Relaxed structures from a DFT study of S on Ge's site at the 30° Shockley partial in Ge (Fd-3m)

They can include metastable forms and reference structures, such as a clean host or a free molecule. Learned potentials proposed many of the starting structures, and made any amorphous part.

The defect in the dipole's cell (Ge575S), relaxed in r2SCAN:
576
Lattice="21.4749 -19.7064 0.976 20.3655 19.7064 -0.8394 0 0 16.0607" pbc="T T T"
Ge 12.511 9.427 -0.329
Ge 28.771 10.239 -0.293
Ge 17.224 6.145 -0.156
Ge 26.492 6.955 -0.185
Ge 26.47 9.405 -0.2
Ge 14.848 10.247 -0.218
Ge 14.869 12.723 -0.203
Ge 17.28 3.686 -0.084
Ge 24.243 3.679 -0.063
Ge 24.187 6.133 -0.127
Ge 19.546 6.957 -0.127
Ge 19.525 9.416 -0.148
Ge 21.845 10.231 -0.145
Ge 21.852 12.69 -0.12
Ge 17.213 13.521 -0.133
Ge 24.168 13.51 -0.148
Ge 17.272 15.983 -0.061
Ge 24.206 15.967 -0.084
Ge 21.94 2.855 -0.037
Ge 19.614 16.807 -0.035
Ge 19.747 -0.419 0.1
Ge 26.627 -0.438 0.136
Ge 15.201 0.404 0.081
Ge 22.047 0.399 0.085
Ge 19.887 -2.875 0.203
Ge 12.937 -0.431 0.157
Ge 24.55 -3.708 0.253
Ge 12.97 -2.903 0.287
Ge 26.862 -2.883 0.297
Ge 29.322 -6.952 0.444
Ge 10.746 -6.307 0.452
Ge 10.741 -3.899 0.455
Ge 31.64 -3.603 0.486
Ge 8.411 -7.033 0.575
Ge 31.654 -6.093 0.553
Ge 6.142 -2.899 0.694
Ge 34.012 -2.842 0.868
Ge 6.207 -0.413 0.869
Ge 3.952 0.426 0.962
Ge 41.27 -0.425 1.078
Ge 38.974 0.417 1.124
Ge 4.235 2.884 1.194
Ge 34.206 -0.391 1.308
Ge 6.604 3.685 1.279
Ge 6.649 6.153 1.37
Ge 34.545 3.769 1.478
Ge 34.577 6.204 1.523
Ge 8.997 6.939 1.586
Ge 29.957 6.972 1.642
Ge 32.249 2.961 1.694
Ge 29.946 9.421 1.673
Ge 11.345 10.268 1.653
Ge 9.603 -0.656 1.79
Ge 11.437 2.81 1.757
Ge 13.756 3.671 1.84
Ge 13.712 6.138 1.754
Ge 27.658 6.143 1.813
Ge 16.04 6.963 1.832
Ge 16.026 9.429 1.805
Ge 25.312 10.223 1.817
Ge 25.312 12.673 1.839
Ge 27.702 3.692 1.876
Ge 20.712 6.134 1.892
Ge 23.025 6.952 1.88
Ge 23.001 9.406 1.86
Ge 18.357 10.238 1.854
Ge 18.372 12.7 1.878
Ge 20.7 13.516 1.895
Ge 23.076 16.804 1.946
Ge 18.457 2.861 1.951
Ge 25.406 2.858 1.952
Ge 20.77 3.678 1.958
Ge 20.752 15.975 1.963
Ge 16.288 -0.421 2.143
Ge 23.199 -0.423 2.118
Ge 30.014 -0.403 2.09
Ge 11.75 0.382 2.136
Ge 18.588 0.407 2.108
Ge 25.477 0.404 2.106
Ge 18.766 -16.82 2.172
Ge 21.089 -15.989 2.156
Ge 21.137 -13.53 2.237
Ge 21.059 -3.696 2.225
Ge 16.42 -2.878 2.231
Ge 23.368 -2.878 2.237
Ge 16.52 -12.691 2.29
Ge 23.464 -12.712 2.26
Ge 23.478 -10.25 2.297
Ge 16.521 -10.242 2.323
Ge 18.832 -9.423 2.288
Ge 18.807 -6.969 2.282
Ge 25.792 -6.974 2.336
Ge 14.17 -6.17 2.342
Ge 21.118 -6.152 2.276
Ge 14.128 -3.715 2.292
Ge 28.072 -3.687 2.346
Ge 11.892 -9.471 2.442
Ge 25.807 -9.437 2.351
Ge 28.12 -6.151 2.423
Ge 9.582 -3.013 2.428
Ge 30.393 -2.824 2.433
Ge 32.189 0.614 2.358
Ge 30.491 -10.281 2.521
Ge 11.88 -7.03 2.47
Ge 32.836 -6.954 2.587
Ge 7.254 -6.223 2.601
Ge 7.277 -3.783 2.647
Ge 35.185 -6.163 2.778
Ge 7.581 0.372 2.795
Ge 35.231 -3.696 2.851
Ge 37.601 -2.898 2.933
Ge 2.83 -0.429 2.955
Ge 0.545 0.416 3.004
Ge 37.88 -0.438 3.135
Ge 35.622 0.403 3.209
Ge 7.804 2.821 3.268
Ge 35.699 2.884 3.417
Ge 33.422 7.012 3.549
Ge 10.176 6.079 3.631
Ge 10.174 3.582 3.69
Ge 31.086 3.874 3.66
Ge 31.088 6.281 3.671
Ge 12.511 6.938 3.735
Ge 12.513 9.422 3.689
Ge 28.787 10.226 3.713
Ge 26.501 6.965 3.828
Ge 26.475 9.414 3.815
Ge 14.851 10.24 3.803
Ge 14.873 12.711 3.822
Ge 14.95 2.855 3.894
Ge 28.859 2.881 3.884
Ge 17.272 3.681 3.936
Ge 17.216 6.143 3.861
Ge 24.195 6.137 3.888
Ge 19.541 6.955 3.89
Ge 19.523 9.415 3.866
Ge 21.844 10.233 3.87
Ge 21.858 12.692 3.892
Ge 17.214 13.516 3.89
Ge 24.178 13.511 3.864
Ge 24.225 15.97 3.925
Ge 21.945 2.86 3.981
Ge 24.248 3.682 3.954
Ge 17.271 15.976 3.962
Ge 19.609 16.805 3.986
Ge 19.775 -0.415 4.121
Ge 26.629 -0.417 4.136
Ge 15.077 0.402 4.132
Ge 22.065 0.406 4.117
Ge 28.896 0.414 4.087
Ge 22.224 -16.819 4.154
Ge 17.635 -15.978 4.2
Ge 24.563 -15.989 4.186
Ge 17.591 -3.697 4.241
Ge 19.892 -2.871 4.221
Ge 12.769 -0.456 4.235
Ge 17.671 -13.522 4.276
Ge 24.621 -13.528 4.27
Ge 19.987 -12.702 4.254
Ge 26.96 -12.717 4.343
Ge 19.992 -10.244 4.292
Ge 15.364 -9.423 4.341
Ge 22.312 -9.428 4.301
Ge 15.343 -6.974 4.338
Ge 22.289 -6.969 4.293
Ge 17.647 -6.151 4.29
Ge 24.611 -6.156 4.327
Ge 24.554 -3.698 4.268
Ge 12.971 -2.905 4.308
Ge 26.869 -2.867 4.315
Ge 13.065 -10.265 4.42
Ge 26.985 -10.247 4.373
Ge 29.324 -9.433 4.499
Ge 29.33 -6.95 4.456
Ge 10.699 -6.178 4.475
Ge 10.683 -3.714 4.486
Ge 31.676 -3.602 4.497
Ge 8.407 -7.031 4.587
Ge 31.669 -6.095 4.556
Ge 6.186 -2.931 4.7
Ge 6.402 -0.463 4.814
Ge 34.073 -2.86 4.861
Ge 4.101 0.405 4.923
Ge 32.303 0.625 4.928
Ge 41.244 -0.429 5.138
Ge 34.454 -0.423 5.198
Ge 38.966 0.418 5.19
Ge 4.26 2.874 5.196
Ge 6.62 3.677 5.273
Ge 34.587 3.782 5.444
Ge 6.659 6.148 5.374
Ge 34.594 6.217 5.525
Ge 32.295 2.989 5.558
Ge 9.003 6.939 5.596
Ge 29.943 7.026 5.713
Ge 29.939 9.458 5.722
Ge 11.345 10.273 5.668
Ge 11.405 2.792 5.788
Ge 13.7 6.127 5.777
Ge 27.657 6.155 5.835
Ge 16.024 9.42 5.825
Ge 25.312 10.221 5.835
Ge 13.737 3.654 5.862
Ge 27.702 3.702 5.887
Ge 20.714 6.138 5.907
Ge 16.032 6.953 5.852
Ge 23.028 6.953 5.894
Ge 23 9.407 5.875
Ge 18.357 10.23 5.871
Ge 18.379 12.692 5.893
Ge 25.307 12.67 5.862
Ge 20.706 13.513 5.909
Ge 30.276 -0.36 6.002
Ge 18.462 2.865 5.965
Ge 25.411 2.864 5.973
Ge 20.774 3.682 5.975
Ge 20.762 15.972 5.974
Ge 23.088 16.805 5.954
Ge 16.32 -0.42 6.117
Ge 23.23 -0.417 6.149
Ge 18.608 0.411 6.104
Ge 25.524 0.41 6.143
Ge 18.763 -16.816 6.187
Ge 21.086 -15.982 6.176
Ge 21.065 -3.689 6.242
Ge 16.425 -2.876 6.24
Ge 21.138 -13.523 6.254
Ge 16.534 -12.68 6.298
Ge 23.464 -12.701 6.277
Ge 16.528 -10.231 6.337
Ge 23.483 -10.239 6.313
Ge 18.839 -9.416 6.305
Ge 18.811 -6.962 6.301
Ge 21.124 -6.146 6.295
Ge 14.134 -3.713 6.314
Ge 23.377 -2.872 6.256
Ge 11.575 0.355 6.259
Ge 11.894 -9.462 6.431
Ge 25.814 -9.424 6.368
Ge 11.885 -7.026 6.435
Ge 25.806 -6.958 6.35
Ge 14.177 -6.167 6.351
Ge 28.139 -6.132 6.433
Ge 28.101 -3.66 6.357
Ge 30.437 -2.802 6.428
Ge 30.493 -10.28 6.535
Ge 32.835 -6.946 6.606
Ge 7.249 -6.234 6.624
Ge 9.549 -3.003 6.577
Ge 7.255 -3.795 6.697
Ge 35.184 -6.164 6.8
Ge 35.234 -3.696 6.879
Ge 2.909 -0.428 6.917
Ge 7.391 0.41 6.92
Ge 37.595 -2.892 6.954
Ge 0.629 0.417 6.977
Ge 37.797 -0.423 7.182
Ge 35.518 0.458 7.25
Ge 9.528 -0.65 7.254
Ge 7.766 2.844 7.303
Ge 35.677 2.923 7.428
Ge 31.141 3.738 7.619
Ge 33.435 7.021 7.555
Ge 10.154 3.59 7.712
Ge 10.167 6.086 7.651
Ge 31.135 6.189 7.666
Ge 12.51 9.43 7.707
Ge 28.771 10.244 7.743
Ge 12.504 6.944 7.753
Ge 26.471 9.406 7.834
Ge 14.85 10.241 7.821
Ge 14.875 12.713 7.841
Ge 14.964 2.854 7.906
Ge 28.872 2.893 7.892
Ge 17.278 3.689 7.949
Ge 17.223 6.147 7.877
Ge 24.189 6.135 7.906
Ge 19.545 6.959 7.906
Ge 26.496 6.957 7.851
Ge 19.524 9.418 7.885
Ge 21.845 10.233 7.887
Ge 21.852 12.691 7.912
Ge 17.219 13.514 7.9
Ge 24.168 13.511 7.884
Ge 24.205 15.968 7.948
Ge 29.111 0.451 8.049
Ge 21.947 2.858 7.998
Ge 24.25 3.681 7.974
Ge 17.283 15.974 7.971
Ge 19.624 16.806 7.997
Ge 19.759 -0.414 8.143
Ge 26.791 -0.404 8.124
Ge 15.193 0.405 8.116
Ge 22.066 0.404 8.139
Ge 22.246 -16.817 8.158
Ge 17.631 -15.975 8.216
Ge 24.581 -15.989 8.188
Ge 19.892 -2.869 8.238
Ge 12.931 -0.431 8.19
Ge 17.671 -13.517 8.29
Ge 24.63 -13.527 8.278
Ge 19.989 -12.698 8.27
Ge 19.999 -10.239 8.307
Ge 22.319 -9.42 8.317
Ge 22.302 -6.96 8.307
Ge 17.642 -6.145 8.307
Ge 24.626 -6.143 8.342
Ge 17.588 -3.69 8.257
Ge 24.575 -3.682 8.281
Ge 12.968 -2.902 8.318
Ge 26.9 -2.859 8.331
Ge 26.97 -12.72 8.352
Ge 13.053 -10.24 8.433
Ge 26.989 -10.247 8.386
Ge 15.363 -9.423 8.355
Ge 15.335 -6.973 8.356
Ge 29.326 -9.428 8.513
Ge 29.33 -6.942 8.474
Ge 10.746 -6.305 8.484
Ge 10.739 -3.898 8.486
Ge 31.664 -3.585 8.521
Ge 8.41 -7.03 8.61
Ge 31.666 -6.083 8.575
Ge 6.143 -2.901 8.726
Ge 34.052 -2.85 8.88
Ge 6.203 -0.414 8.902
Ge 3.947 0.426 8.996
Ge 41.324 -0.43 9.112
Ge 39.051 0.419 9.148
Ge 34.382 -0.402 9.247
Ge 4.236 2.885 9.225
Ge 6.604 3.687 9.31
Ge 6.649 6.155 9.401
Ge 34.591 3.795 9.478
Ge 34.602 6.228 9.539
Ge 32.275 3.074 9.65
Ge 8.998 6.944 9.617
Ge 29.96 6.999 9.691
Ge 29.946 9.44 9.721
Ge 11.342 10.284 9.686
Ge 9.597 -0.656 9.822
Ge 11.435 2.81 9.788
Ge 13.71 6.139 9.786
Ge 27.669 6.145 9.847
Ge 16.026 9.427 9.842
Ge 13.754 3.672 9.871
Ge 27.721 3.69 9.917
Ge 20.712 6.136 9.923
Ge 16.039 6.962 9.867
Ge 23.026 6.953 9.912
Ge 23.001 9.407 9.892
Ge 18.357 10.238 9.888
Ge 25.313 10.223 9.85
Ge 18.373 12.7 9.915
Ge 25.313 12.673 9.872
Ge 20.7 13.516 9.929
Ge 18.459 2.863 9.981
Ge 25.428 2.859 9.981
Ge 20.772 3.679 9.989
Ge 20.753 15.975 10
Ge 23.076 16.805 9.981
Ge 23.297 -0.412 10.138
Ge 18.585 0.408 10.138
Ge 25.616 0.408 10.136
Ge 32.349 0.69 10.091
Ge 18.787 -16.815 10.187
Ge 21.104 -15.982 10.181
Ge 16.286 -0.42 10.174
Ge 30.144 -0.362 10.184
Ge 11.745 0.382 10.168
Ge 21.146 -13.523 10.265
Ge 16.541 -12.673 10.315
Ge 23.471 -12.704 10.289
Ge 23.486 -10.241 10.327
Ge 18.843 -9.411 10.317
Ge 18.818 -6.958 10.311
Ge 21.132 -6.14 10.306
Ge 14.128 -3.712 10.323
Ge 21.077 -3.684 10.253
Ge 16.421 -2.876 10.262
Ge 23.392 -2.868 10.269
Ge 16.532 -10.226 10.351
Ge 25.815 -9.425 10.382
Ge 25.806 -6.958 10.368
Ge 14.172 -6.166 10.373
Ge 28.098 -3.662 10.385
Ge 11.896 -9.463 10.475
Ge 11.881 -7.024 10.503
Ge 28.135 -6.132 10.455
Ge 9.581 -3.013 10.46
Ge 30.427 -2.805 10.471
Ge 30.491 -10.274 10.553
Ge 32.83 -6.93 10.629
Ge 7.255 -6.224 10.637
Ge 7.277 -3.784 10.681
Ge 35.184 -6.151 10.814
Ge 7.576 0.373 10.827
Ge 35.224 -3.678 10.897
Ge 37.608 -2.903 10.962
Ge 2.833 -0.428 10.999
Ge 37.958 -0.452 11.147
Ge 0.549 0.416 11.053
Ge 35.727 0.422 11.177
Ge 7.802 2.821 11.3
Ge 35.735 2.896 11.418
Ge 33.438 7.009 11.572
Ge 10.173 3.584 11.72
Ge 31.08 3.852 11.653
Ge 10.175 6.082 11.661
Ge 31.109 6.272 11.709
Ge 12.51 9.428 11.72
Ge 12.509 6.942 11.764
Ge 26.477 9.411 11.846
Ge 14.847 10.247 11.836
Ge 28.788 10.226 11.758
Ge 28.867 2.849 11.926
Ge 14.95 2.854 11.923
Ge 17.217 6.141 11.892
Ge 24.198 6.133 11.916
Ge 19.54 6.955 11.92
Ge 26.504 6.96 11.861
Ge 19.523 9.415 11.898
Ge 21.844 10.233 11.901
Ge 14.866 12.722 11.859
Ge 21.858 12.692 11.925
Ge 17.209 13.519 11.925
Ge 24.178 13.511 11.896
Ge 21.953 2.859 12.006
Ge 17.272 3.68 11.965
Ge 24.257 3.677 11.982
Ge 17.263 15.981 12.002
Ge 24.225 15.97 11.958
Ge 19.603 16.806 12.021
Ge 19.795 -0.415 12.133
Ge 22.094 0.404 12.119
Ge 22.224 -16.818 12.186
Ge 17.665 -15.969 12.217
Ge 24.564 -15.988 12.217
Ge 19.898 -2.87 12.247
Ge 26.784 -0.387 12.193
Ge 15.073 0.401 12.161
Ge 17.682 -13.514 12.302
Ge 24.622 -13.526 12.301
Ge 19.996 -12.695 12.284
Ge 19.999 -10.237 12.321
Ge 22.319 -9.42 12.332
Ge 22.3 -6.96 12.323
Ge 17.651 -6.149 12.319
Ge 17.595 -3.695 12.269
Ge 24.58 -3.682 12.299
Ge 12.971 -2.905 12.34
Ge 12.766 -0.457 12.265
Ge 29.108 0.41 12.288
Ge 26.961 -12.713 12.373
Ge 13.069 -10.265 12.45
Ge 26.985 -10.243 12.405
Ge 15.369 -9.423 12.37
Ge 15.345 -6.973 12.368
Ge 24.624 -6.144 12.36
Ge 26.899 -2.847 12.361
Ge 29.323 -9.425 12.531
Ge 29.326 -6.939 12.495
Ge 10.699 -6.178 12.508
Ge 10.683 -3.714 12.518
S 32.561 0.76 12.478
Ge 8.408 -7.03 12.626
Ge 31.658 -6.066 12.6
Ge 31.619 -3.563 12.586
Ge 6.185 -2.929 12.733
Ge 6.401 -0.462 12.849
Ge 34.015 -2.819 12.882
Ge 4.1 0.406 12.962
Ge 34.491 -0.364 13.124
Ge 41.226 -0.427 13.186
Ge 38.938 0.418 13.245
Ge 4.257 2.875 13.229
Ge 6.618 3.678 13.305
Ge 6.658 6.149 13.405
Ge 32.342 2.983 13.523
Ge 34.642 3.761 13.465
Ge 34.589 6.207 13.555
Ge 9.002 6.941 13.626
Ge 11.342 10.278 13.697
Ge 11.405 2.792 13.818
Ge 13.7 6.126 13.805
Ge 29.952 6.989 13.753
Ge 29.946 9.434 13.757
Ge 13.738 3.654 13.89
Ge 27.709 3.689 13.93
Ge 20.715 6.135 13.934
Ge 27.656 6.141 13.865
Ge 16.032 6.953 13.881
Ge 23.028 6.95 13.921
Ge 16.023 9.421 13.853
Ge 23 9.404 13.904
Ge 18.356 10.232 13.901
Ge 25.311 10.219 13.864
Ge 18.376 12.694 13.924
Ge 25.307 12.669 13.892
Ge 20.704 13.514 13.939
Ge 18.464 2.862 13.992
Ge 25.414 2.856 14.002
Ge 20.775 3.679 13.999
Ge 20.759 15.974 14.006
Ge 23.086 16.805 13.986
Ge 16.325 -0.422 14.138
Ge 18.614 0.407 14.117
Ge 25.524 0.399 14.147
Ge 18.756 -16.816 14.22
Ge 21.082 -15.985 14.209
Ge 23.23 -0.421 14.155
Ge 21.134 -13.526 14.287
Ge 16.535 -12.691 14.327
Ge 23.46 -12.704 14.309
Ge 23.48 -10.243 14.344
Ge 18.837 -9.422 14.335
Ge 18.809 -6.967 14.33
Ge 21.122 -6.15 14.324
Ge 14.134 -3.717 14.343
Ge 21.065 -3.693 14.269
Ge 16.425 -2.879 14.267
Ge 23.377 -2.876 14.282
Ge 11.578 0.356 14.29
Ge 16.524 -10.24 14.367
Ge 25.809 -9.427 14.399
Ge 25.804 -6.962 14.384
Ge 14.177 -6.172 14.381
Ge 28.119 -3.65 14.398
Ge 30.531 -0.187 14.354
Ge 11.895 -9.472 14.462
Ge 11.885 -7.033 14.466
Ge 28.131 -6.123 14.473
Ge 30.41 -2.685 14.524
Ge 30.491 -10.278 14.566
Ge 32.823 -6.94 14.639
Ge 9.549 -3.002 14.609
Ge 7.248 -6.23 14.657
Ge 7.256 -3.792 14.728
Ge 35.165 -6.134 14.824
Ge 35.201 -3.652 14.909
Ge 37.569 -2.883 14.988
Ge 2.899 -0.427 14.954
Ge 0.612 0.416 15.02
Ge 7.396 0.411 14.95
Ge 37.681 -0.408 15.211
Ge 9.532 -0.65 15.284
Ge 35.356 0.484 15.333
Ge 7.767 2.845 15.333
Ge 35.661 2.931 15.494
Ge 33.417 6.982 15.59
Ge 10.155 3.591 15.741
Ge 31.129 3.571 15.68
Ge 10.167 6.086 15.679
Ge 31.137 6.08 15.685
Ge 12.505 6.942 15.78
Ge 28.819 2.801 15.938
Ge 14.966 2.853 15.934
Ge 28.898 0.341 16.085
Ge 22.237 -16.819 16.194
Ge 24.574 -15.991 16.221
Ge 17.624 -15.982 16.255
Ge 17.661 -13.525 16.327
Ge 24.626 -13.53 16.309
Ge 19.979 -12.706 16.303
Ge 19.99 -10.249 16.339
Ge 22.309 -9.432 16.348
Ge 22.288 -6.975 16.339
Ge 17.635 -6.155 16.336
Ge 17.584 -3.697 16.286
Ge 26.966 -12.725 16.383
Ge 26.985 -10.253 16.416
Ge 15.354 -9.441 16.386
Ge 15.329 -6.987 16.385
Ge 24.607 -6.163 16.373
Ge 13.042 -10.268 16.463
Ge 29.321 -9.435 16.545
